Calculations on the band of the Hf-O stretch of OH bonded to Hf and Zr (mixed with the bend of OH bonded to Hf and Zr; Hf-O stretch of O bonded to Hf and two Zr; one mode per cell) at the reacting site after the step O-H* + HfCl4 → O-HfCl3* + HCl on hydroxylated monoclinic ZrO2(-111), with 4.5 bridging OH per nm² (1.3 nm² cell) with r2SCAN+rVV10 (remark: such values missed their lab check in r2SCAN+rVV10; the product may have lower forms; less sure, as it couples to atoms that were held) yield a harmonic frequency of 597 cm^-1.
With r2SCAN+rVV10, we obtain for the band of the bend of OH bonded to Si (mixed with the Si-O stretch of OH bonded to Si; motion of the slab's own bonds; the lower in wavenumber of 2 such; one mode per cell) at the reacting site before the step O-SiMe3* + SiCl4 → O-SiCl3* + SiMe3Cl (earlier: SiMe3(NMe2) binds at O-H and loses NMe2 as HNMe2) on α-cristobalite SiO2(101) with 4.9 single silanols per nm² (1.6 nm² cell) (remark: such values missed their lab check in r2SCAN+rVV10) a harmonic frequency of 885 cm^-1.
With HSE06 at r2SCAN's lattice, we obtain for B on Mg's site next to Ga on Mg's site in MgO [Fm-3m] (charge +2, Cs symmetry, local vibrational mode: the highest of 4) (remark: its lab check passed, but had no case like this) a harmonic vibrational frequency of 1183 cm^-1.
Calculations on the band of the bend of OH bonded to two Hf (the 2nd highest in wavenumber of 4 such; one mode per cell) at the reacting site after the step O-H* + HfCl4 → O-HfCl3* + HCl on hydroxylated (001) surface of monoclinic HfO2 with 7.6 bridging OH groups per nm² (1.1 nm² cell) with r2SCAN+rVV10 (remark: such values missed their lab check in r2SCAN+rVV10; the product may have lower forms) yield a harmonic frequency of 1048 cm^-1 and a harmonic frequency with H replaced by D of 766 cm^-1.
Calculations on the beryllium–zinc complex (Be_i–Zn_Ga) in α-gallium nitride (charge +1, Cs symmetry, local vibrational mode: the 2nd highest of 7) with HSE06 at r2SCAN's lattice (remark: may lie within the host's longitudinal optical band) yield a harmonic vibrational frequency of 792 cm^-1.
With rev-vdW-DF2, we obtain for the band of the rock of CH3 bonded to N (the 2nd highest in wavenumber of 4 such; one mode per cell) at the reacting site after the step SiMe3(NMe2) → SiMe3* + NMe2* on Mo(110), with half a layer of O in threefold hollows (2×1) (1.1 nm² cell) (remark: such values missed their lab check in r2SCAN+rVV10; the product may have lower forms) a harmonic frequency of 1111 cm^-1.
With HSE06 at r2SCAN's lattice, we obtain for the hydrogen–arsenic complex (H_i–As_Ge) in rutile germanium dioxide [P4_2/mnm, #136] (charge 0, C1 symmetry, local vibrational mode: the 2nd highest of 2, a bend or wag of H across its bond to O) a harmonic vibrational frequency of 1314 cm^-1.
With r2SCAN+rVV10, we obtain for the band of the antisymmetric Mo-Cl stretch of Cl bonded to Co and Mo (one mode per cell) at the reacting site after the step MoCl5 → MoCl4* + Cl* on Co(0001) with no preadsorbed species (0.8 nm² cell) (remark: such values missed their lab check in r2SCAN+rVV10; the product may have lower forms) a harmonic frequency of 308 cm^-1.
Calculations on the band of the symmetric Si-H stretch of SiH3 bonded to Si (one mode per cell) at the reacting site after the step SiH3CH3(g) → SiH3* + CH3* (at the two atoms of one dimer (bare Si and bare Si)) on otherwise H-covered Si(001)-2×1 (2.4 nm² cell) with DFT-PBEsol (remark: the product may have lower forms) yield a harmonic frequency of 2125 cm^-1.
With rev-vdW-DF2, we obtain for the band of the O-H stretch of OH bonded to Ge (one mode per cell) at the reacting site after the step O-H* + HfCl4 → O-HfCl3* + HCl on (OH + H)/Ge(100)-(2×1) with one pair on every dimer and all pairs oriented alike along the row (1.3 nm² cell) (remark: the product may have lower forms) a harmonic frequency of 3639 cm^-1.
With DFT-r2SCAN, we obtain for a native phosphorus interstitial (P_i) in zinc-blende gallium phosphide [F-43m, #216] (charge 0, Cs symmetry, further mode above the host's phonon bands: the only one, largest on a P with 4 Ga and 1 P as neighbours) a harmonic vibrational frequency of 421 cm^-1.
With HSE06 at r2SCAN's lattice, we obtain for the carbon–aluminum complex (CO–AlZr) in ordered Hf0.5Zr0.5O2 [Pc, #7] (polar orthorhombic phase, Hf and Zr in alternate (001) planes, charge +3, at a 3-fold site of O, C1 symmetry, local vibrational mode: the highest of 3) (remark: its lab check passed, but had no case like this) a harmonic vibrational frequency of 1415 cm^-1.
With RPBE at r2SCAN's lattice, we obtain for B on Al's site next to Sc on Al's site in wurtzite AlN [P63mc] (charge 0, C1 symmetry, local vibrational mode: the 2nd highest of 2, mostly of atoms other than the defect's B, in a phonon gap) (remark: its lab check passed, but had no case like this) a harmonic vibrational frequency of 595 cm^-1.
Calculations on the oxygen–silicon complex (O_i–Si_In) in bixbyite indium oxide (charge +2, C1 symmetry, local vibrational mode: the 3rd highest of 5) with HSE06 at r2SCAN's lattice (remark: its lab check passed, but had no case like this) yield a harmonic vibrational frequency of 711 cm^-1.
With r2SCAN+rVV10, we obtain for the band of the Ru-C stretch of CH bonded to two C and Ru (mixed with the skeletal bend at CH bonded to two C and Ru; the lower in wavenumber of 2 such; one mode per cell) at the reacting site after the step Ru(chd)(CO)3 → Ru(chd)(CO)2* + CO (chd = 1,3-cyclohexadiene) on hydroxylated α-Al2O3(0001) (15.3 bridging OH/nm²) (1.4 nm² cell) (remark: such values missed their lab check in r2SCAN+rVV10; the product may have lower forms) a harmonic frequency of 383 cm^-1 and a harmonic frequency with H replaced by D of 352 cm^-1.
With rev-vdW-DF2, we obtain for the band of the antisymmetric As-H stretch of AsH2 bonded to Si (one mode per cell) at the reacting site after the step AsH3(g) → AsH2* + H* (at the two atoms of one dimer (bare Si and bare Si)) on clean Si0.75Ge0.25(001)-2×1 (2.4 nm² cell) (remark: the product may have lower forms) a harmonic frequency of 2055 cm^-1.
With DFT-PBEsol, we obtain for the band of the C-C stretch of CH bonded to two C and Ru (mixed with the bend of CH bonded to two C and two Ru; bend of CH bonded to two C and Ru; the 2nd highest in wavenumber of 3 such; one mode per cell) at the reacting site after the step RuCp2 → C10H9Ru* + H* (RuCp2 dissociates at a C-H bond of a ring) on Ru(0001) surface with a (2×2) overlayer of O in hcp hollows at 0.25 ML coverage (1.0 nm² cell) (remark: such values missed their lab check in r2SCAN+rVV10; the product may have lower forms) a harmonic frequency of 1296 cm^-1.
With rev-vdW-DF2, we obtain for the band of the wag of NH2 bonded to Hf and Si (the 3rd highest in wavenumber of 3 such; one mode per cell) at the reacting site before the step N-H* + N-HfCl3* → (N)2HfCl2* + HCl (earlier: HfCl4 binds at N-H and loses Cl as HCl) on (0001) surface of β-Si3N4 bearing 6.0 NH2 and 6.0 NH per square nanometer (1.5 nm² cell) (remark: such values missed their lab check in r2SCAN+rVV10; less sure, as it couples to atoms that were held) a harmonic frequency of 721 cm^-1.
Calculations on the band of the skeletal bend at CH bonded to two C and Ir (the 3rd highest in wavenumber of 4 such; one mode per cell) at the reacting site after the step RuCp2 → Ru(C5H5)* + C5H5* on Ir(111), with a quarter layer of O in fcc hollows (2×2) (1.0 nm² cell) with DFT-PBEsol (remark: such values missed their lab check in r2SCAN+rVV10; the product may have lower forms) yield a harmonic frequency of 597 cm^-1.
With DFT-r2SCAN, we obtain for the oxygen–boron complex (O_i–B_Ge) in zinc-blende Si0.5Ge0.5 (an ordered alloy, charge -1, Cs symmetry, local vibrational mode: the 9th highest of 11, in a phonon gap) (remark: its lab check passed, but had no case like this) a harmonic vibrational frequency of 289 cm^-1 and a harmonic wavenumber ν̃ after ¹¹B → ¹⁰B isotope substitution of the defect boron atom of 290 cm^-1.
Calculations on sulfur-site nitrogen (NS) in 2H-tungsten disulfide [P6_3/mmc, #194] (2H polytype, at the measured lattice, charge 0, C3v symmetry, local vibrational mode: the 2nd highest of 3, 2-fold degenerate) with DFT-HSE06 yield a harmonic vibrational frequency of 602 cm^-1.
With DFT-r2SCAN, we obtain for the silicon–nitrogen complex (SiIn–NP) in zinc-blende indium phosphide (charge +1, C3v symmetry, local vibrational mode: the 2nd highest of 6, 2-fold degenerate) a harmonic vibrational frequency of 408 cm^-1, a harmonic wavenumber for a supercell of 64 lattice sites with single-k-point sampling of 407 cm^-1, a harmonic vibrational frequency with silicon-30 substituted for the defect's silicon-28 atom of 402 cm^-1 and a localised-mode wavenumber in the harmonic approximation for ¹⁵N rather than ¹⁴N on the defect's N site of 403 cm^-1.
With DFT-PBEsol, we obtain for the band of the rock of CH3 bonded to Si (the highest in wavenumber of 3 such; 3 modes per cell) at the reacting site after the step O-H* + SiMe3(NMe2) → O-SiMe3* + HNMe2 on GaAs(110) surface with each top-layer Ga capped by one OH and each top-layer As by one H (1.4 nm² cell) (remark: the product may have lower forms) an intensity-weighted band center in the harmonic approximation of 828 cm^-1.
Calculations on the band of the Si-O stretch of O bonded to Ga and Si (mixed with the scissor of SiH2 bonded to two O; one mode per cell) at the reacting site after the step O-SiH3* + H2O → O-SiH2(OH)* + H2 (earlier: SiH3(NiPr2) binds at O-H and loses NiPr2 as HNiPr2) on a-InGaZnO4 terminated by OH at an areal density of 6.9 nm⁻² (1.2 nm² cell) with r2SCAN+rVV10 (remark: such values missed their lab check in r2SCAN+rVV10; one small patch, and a learned potential made the glass; the product may have lower forms) yield a harmonic frequency of 1006 cm^-1 and a harmonic frequency with H replaced by D of 1008 cm^-1.